Computed values

The etch step (*N)2(*NH)SiF + HCl(g) → (*N)(*NH)SiClF + *NH (HCl breaking the Si-N back bond (to *N)) on β-Si3N4(0001) slab covered with 6.0 F/nm² and 6.0 NH/nm² (1.50 nm² cell) was studied in HSE06-D3(BJ)//r²SCAN+rVV10 (remark: one edge is a state of the slab's back; the saddle covers only a later part of the step), where its computed gap of the thin slab with its surface states (at the transition state) equals 5.01 eV.
the reaction MoCp2Cl2* → MoCpCl2* + (Cp)* on Mo(110) precovered with 1.7 (Cp) per nm² (1.75 nm² cell) was studied in RPBE//rev-vdW-DF2 (remark: the path may rise further; any barrier to entering the layer is left out; only an estimate, as no saddle converged), where its energy of the transition state relative to the gas-phase reactant equals 0.60 eV.
the gas-phase dissociative electron attachment e⁻ + VH(vinyl)3 → V(vinyl)3⁻ (rearranged) + H was studied in r²SCAN-D4//ωB97X-D3(BJ) (remark: not checked against measurements), where its thermochemical threshold energy at 0 K equals 1.05 eV.
2D TaOClI of NbOI2 type with alternating Cl–I bridge order and metal pairing across Cl (relaxed from a polar start) was studied in r²SCAN+rVV10 (remark: not checked against measurements; it has no polar well), where its lattice constant along the metal-oxygen chain axis equals 3.850 Å, its lattice constant along the halogen-bridged axis equals 7.116 Å, its thickness between its outer atomic planes equals 3.93 Å and its metal dimerization (long minus short metal-metal distance across the halogen bridges) equals 1.314 Å.
Within harmonic transition-state theory on r²SCAN+rVV10//rev-vdW-DF2, the surface step Ir(acac)(CO)2* → Ir(acac)(CO)* + CO* on Zn-precovered Ir(111) (15.5 Zn/nm²) (1.61 nm² cell, acac: acetylacetonate) (remark: the same calculation in rev-vdW-DF2 missed its lab check on clean surfaces' barriers; may be too fast, as any rise to the separated fragments isn't counted) is found to have a log10 of the forward rate constant in s⁻¹ (200 °C) of 2.9, a log10 of the forward rate constant in s⁻¹ (300 °C) of 4.7, a log10 of the forward rate constant in s⁻¹ (400 °C) of 6.0 and a log10 of the reaction probability per collision from the gas (300 °C) of -3.5.
GaSb (F-43m) with 6.25% of the Sb atoms replaced by Si (1.1×10²¹ cm⁻³) (periodic array of neutral dopants, at the undoped r2SCAN+rVV10 lattice, site symmetry -43m) was studied in r2SCAN (remark: not checked against measurements), where its mean nearest-neighbor distance of Si equals 2.425 Å, its displacement of Si from the lattice site equals 0.00 Å and its mean nearest-neighbor distance of the replaced atom in the undoped host equals 2.643 Å.
Within LAK on r²SCAN geometries, the metal with the most spin at an O vacancy holding one H (charge 0; with one electron trapped on metals) in amorphous In-Zn oxide (In:Zn = 1:2) (remark: not checked against measurements; a learned potential made the glass; the isotropic part lacks core polarization; such forms are almost never the stable ones; some sites may ionize in a larger cell) is found to have an isotropic ¹¹⁵In hyperfine coupling (mean over 6 sites where that is In) of 2649 MHz, an isotropic ¹¹⁵In hyperfine coupling (lowest of 6 sites where that is In) of 1456 MHz, an isotropic ¹¹⁵In hyperfine coupling (highest of 6 sites where that is In) of 5873 MHz and a scatter (1σ) of the isotropic ¹¹⁵In hyperfine coupling (over 6 sites where that is In) of 1642 MHz.
SiH3Cl(ads) → SiH2Cl(ads) + H(ads) on Si-terminated PtSi(011), axes b < a < c, at an F precoverage of 5.1 nm⁻² (1.58 nm² cell) was studied in harmonic transition-state theory on r²SCAN+rVV10//rev-vdW-DF2 (remark: the same calculation in rev-vdW-DF2 missed its lab check on clean surfaces' barriers), where its log10 of the forward rate constant in s⁻¹ (200 °C) equals 4.6, its log10 of the forward rate constant in s⁻¹ (300 °C) equals 6.0 and its log10 of the forward rate constant in s⁻¹ (400 °C) equals 7.0.
diffusion of the interstitial N in bulk RhAl was studied in PBEsol (remark: the same calculation in r2SCAN missed its lab check), where its migration barrier equals 0.12 eV.
A Zn atom (bonded to 4 O; 2.61 Å from the defect) at an O vacancy holding two H (charge 0; as two H on metals; the missing O was bonded to 2 In and 2 Zn; nearest metals Zn at 2.1 Å, Zn at 2.1 Å, In at 2.2 Å, In at 2.8 Å and Zn at 3.2 Å) in amorphous In-Zn oxide (In:Zn = 1:5) was studied in r2SCAN (remark: such values missed their lab check; a learned potential made the glass), where its quadrupole coupling C_Q of ⁶⁷Zn equals 26.0 MHz and its field-gradient asymmetry η equals 0.61.
Within rev-vdW-DF2//r²SCAN+rVV10, the ligand transfer F* + BBr3 → Br* + BFBr2, which hands Br to the added Al atom (originally bonded to 5 F) on α-AlF3 (01-12) surface with one additional AlF3 unit on it (1.92 nm² cell) (remark: r2SCAN+rVV10 missed its lab check on barriers; a more strongly bound state lies off this path; the barrier may be largely the molecule's release from another site) is found to have an overall barrier (largest rise from any state to a later one, desorption included) of 0.84 eV.
Within LAK with a full core hole on r²SCAN geometries, an O atom (neighbours Zn at 1.95 Å (which has 4 O), Zn at 1.96 Å (4 O), Zn at 2.01 Å (4 O), Zn at 2.11 Å (4 O); 2.0 Å from the defect) at an O vacancy (charge +2; the missing O was bonded to 1 Ga and 3 Zn; nearest metals Zn at 2.0 Å, Zn at 2.1 Å, Zn at 2.1 Å, Ga at 2.5 Å and Zn at 3.2 Å) in amorphous phase of In-Ga-Zn-O with 1:3:6 cation stoichiometry (remark: such values missed their lab check; a learned potential made the glass) is found to have a shift of the onset of the O K-edge absorption (relative to the same atom without the defect) of 0.12 eV and a shift of the centroid of the O K-edge absorption (relative to the same atom without the defect) of -0.16 eV.
Within r²SCAN on HSE06 geometries, F on O's site next to Ga on Sn's site in rutile SnO2 in P42/mnm (charge +1, spin 1/2, about Cs symmetry, nucleus: Sn with 6 O at 2.05 to 2.10 Å, 4.71 Å from the atom with the most spin, mean of 2 alike) is found to have a net spin on the atom (in its Voronoi cell) of 0.000 electrons.
Within B3LYP-D4/C-PCM, the first transition state for breaking the Si-N bond of the cluster SiF3-N(SiH3)2 (modelling silicon nitride) by water in aqueous solution (1 further explicit water, in pure water, associative path; at this point: Si-O forms) (remark: the vibrations don't confirm a saddle) is found to have a Si-N distance (bond to the leaving group) of 1.682 Å, a magnitude of the imaginary frequency of 24 cm-1, a Si-O distance (forming bond) of 2.729 Å and an angle between the forming bond and the bond to the leaving group of 80 degrees.
H3O⁺-assisted cleavage of the Zr–O bond by HF in water for the Zr(OH)F2-OZr(OH)3 cluster model of ZrO2 (3 further explicit waters, etchant at 1 mol/L, its parts already together, a path on which the metal first binds the new group) was studied in LC-ωPBE-D3(BJ)/SMD//B3LYP-D4 (remark: this method missed its lab check; the metal has fewer neighbors than in many solids, so may react far more easily than its film; the metal may hold too few waters; ωB97M-V's barriers on metals are below measured ones; forms with a further bridge, which can be much lower, were left out), where its Gibbs energy barrier at 25 °C (largest rise from the reactants or any minimum reached first) equals 57.5 kJ/mol and its log10 of the Eyring rate per bond in s⁻¹ (25 °C, 1 mol/L of preassociated etchant) equals 2.7.
A vacancy–carbon defect pair (V(O)–C(Si)) in alpha-quartz SiO2 in P3221 (net spin 1 μB at charge +1 and 0 μB at charge 0, in a metastable form at charge 0) was studied in HSE06 (remark: one charge is never the lowest (negative U)), where its transition level above valence band (+1/0) equals 3.36 eV and its transition level below conduction band (+1/0) equals 4.47 eV.
Within r2SCAN, N on O's site in ZrSiO4 in I41/amd (net spin 1 μB at charge 0 and 0 μB at charge -1) is found to have a mass-weighted displacement ΔQ between the charge states (0/-1) of 1.99 amu^½ Å and a largest displacement of an atom between the charge states (0/-1) of 0.14 Å.
Within r²SCAN with semicore states, a Zn atom (bonded to 3 O at 1.84 to 1.96 Å) in amorphous phase of In-Ga-Zn-O with 1:2:1 cation stoichiometry (defect-free, quenched sample 8) (remark: such values missed their lab check; a learned potential made the glass) is found to have a quadrupole coupling C_Q of ⁶⁷Zn of 56.6 MHz.
Within HSE06, Ni on B's site in BN in F-43m (charge 0, spin 3/2, about Td symmetry, nucleus: B with 4 N at 1.56 to 1.57 Å, 4.44 Å from the atom with the most spin, mean of 12 alike) (remark: in a test radical the isotropic part was over 25% off the all-electron value) is found to have a principal ¹¹B hyperfine value (smallest in size) of 0.37 MHz, a principal ¹¹B hyperfine value (middle in size) of -0.51 MHz, a principal ¹¹B hyperfine value (largest in size) of -0.52 MHz and a core-polarization part of the isotropic ¹¹B hyperfine coupling of 0.03 MHz.
Within BEEF-vdW on rev-vdW-DF2 geometries, an ordered monolayer of the thiol C7H8S (R-SH → RS* + ½ H2, R = benzyl) on adsorbate-free Pt(111) surface (5 molecules per nm², 2 per cell) (remark: not checked against measurements) is found to have a reaction energy per molecule (from the uncoated surface and the gas, negative if favourable) of -1.20 eV and a work function of the uncoated surface of 5.92 eV.
Within rev-vdW-DF2, an ordered monolayer of the carboxylic acid C13H10O2 (R-COOH → RCOO* + ½ H2, R = biphenyl-4-yl) on adsorbate-free Co(0001) surface (3.81 molecules per nm², 2 per cell) (remark: this kind of calculation missed its lab check) is found to have a monolayer thickness (from the uncoated surface's top atom to the molecules', not counting H) of 10.3 Å.
Within transition-state theory with Eckart tunneling on r²SCAN-D4//ωB97X-D3(BJ), the gas-phase protolysis Nb(CH3)3Cl2 + HI → Nb(CH3)2Cl2I + CH4 (remark: the same calculation in ωB97M-V missed its lab check on rates) is found to have a log10 of the rate constant in cm³ molecule⁻¹ s⁻¹ (100 °C, high-pressure limit) of -17.5, a log10 of the rate constant in cm³ molecule⁻¹ s⁻¹ (200 °C, high-pressure limit) of -16.7, a log10 of the rate constant in cm³ molecule⁻¹ s⁻¹ (300 °C, high-pressure limit) of -16.1 and a log10 of the rate constant in cm³ molecule⁻¹ s⁻¹ (400 °C, high-pressure limit) of -15.7.
Within PBE0-D3(BJ)//ωB97X-D3(BJ), the gas-phase dissociative electron attachment e⁻ + As(SMe)3 → As(SMe)2 + SMe⁻ (remark: not checked against measurements) is found to have a thermochemical threshold energy at 0 K of 0.75 eV.
Within PBE0-D3(BJ)//ωB97X-D3(BJ), gaseous Fe(CO)4(N2) (name: tetracarbonyl(dinitrogen)iron) (remark: not checked against measurements) is found to have an anion vertical detachment energy (the anion is in loosely held pieces) of 2.85 eV.
Within HSE06 on r²SCAN geometries, an O atom (neighbours Zn at 1.90 Å (which has 4 O), In at 2.04 Å (4 O), In at 2.15 Å (5 O); 2.36 Å from the defect) at an O vacancy with one H 4.1 Å away (charge 0; as H on metal; the missing O was bonded to 2 In and 1 Zn; the metals nearest to the vacant site are In at 1.8 Å, In at 1.9 Å, Zn at 2.2 Å, Zn at 2.5 Å and In at 3.5 Å) in low-density a-InGaZnO4 model with ρ = 5.24 g·cm⁻³ (remark: a learned potential made the glass; this form is never the stable one in HSE06) is found to have a net s spin on the atom (in its PAW sphere) of 0.005 electrons and a net p spin on the atom (in its PAW sphere) of 0.082 electrons.
the aqueous reaction S(O)2(OH)(OOH) + H16Si10 (SMILES [SiH2]1[SiH]2[SiH2][SiH]3[SiH2][SiH]1[SiH2][SiH]([SiH2]2)[SiH2]3) → H16OSi10 (SMILES O1[SiH2][SiH]2[SiH2][SiH]3[SiH2][SiH]1[SiH2][SiH]([SiH2]2)[SiH2]3) + H2SO4 (undissociated molecules at 1 mol/L in pure water, no explicit solvent) was studied in r²SCAN-D4/SMD//B3LYP-D4 (remark: checked against only a few measurements), where its Gibbs energy of reaction at 25 °C equals -467.6 kJ/mol.
oxygen vacancy in amorphous indium–zinc oxide (In:Zn atomic ratio 1:3) (153-atom sample no. 5, Fermi level at the conduction band minimum, against ½O2) was studied in HISS (remark: a learned potential made the glass; not checked against measurements), where its formation energy at the most stable site (charge +2) equals 2.69 eV.
Within DD-r²SCAN, Ru on Ti's site in rutile TiO2 in P42/mnm (net spin 1 μB at charge +3 and 2 μB at charge +2) (remark: depends on the cell's size; the host also self-traps holes; from an extrapolated curve; such barriers missed their lab check, and real ones can be far lower) is found to have a classical capture barrier from the configuration-coordinate curves (hole capture at charge +2) of 0.03 eV and a Marcus capture barrier (hole capture at charge +2) of 0.03 eV.
C interstitial near the 4H-SiC(11-20)/nitrided SiO2 interface (0.9 Å into the 4H-SiC from interface 2, bonded to 1 C + 2 Si at charge +2, bonded to 4 Si at charge -2) was studied in HSE06 (remark: one site in one model; the defect moves or rebonds away from this site; not converged with the cell's size; this method missed its lab check; includes rebonding), where its mass-weighted displacement ΔQ between the charge states (0/-2) equals 8.8 amu^½ Å.
Within r²SCAN on r²SCAN+rVV10 geometries, a C atom (bonded to 3 H and C; one of 4 alike) of intact adsorbed Hf(NEtMe)4 on clean NiSi(010) surface (indexed in Pnma with b as the shortest axis) (coverage 0.44 per nm²) (remark: the thin slab distorts; the surface is metastable, as it has a lower form; a charge-transfer final state, so the main line may lie higher) is found to have a Bader charge of C (with the core hole, counting its charge) of -1.14 e and an adsorbate's gain of Bader electrons with the core hole (which overstates the charge transfer) of 0.62.
Within B2GP-PLYP-D3(BJ)//ωB97X-D3(BJ), the gas-phase dissociative electron attachment e⁻ + La(NEtMe)2(OH) → La(NEtMe)(OH) + NEtMe⁻ (remark: not checked against measurements) is found to have a thermochemical threshold energy at 0 K of 2.86 eV.
Within PBEsol, fcc Rh Σ7 (321)[-111] symmetrical tilt boundary containing Ag (one solute atom per 0.81 nm²) (remark: the same calculation in r2SCAN missed its lab check) is found to have a segregation energy from a substitutional site in bulk Rh (negative if bound) (most stable site) of -0.30 eV.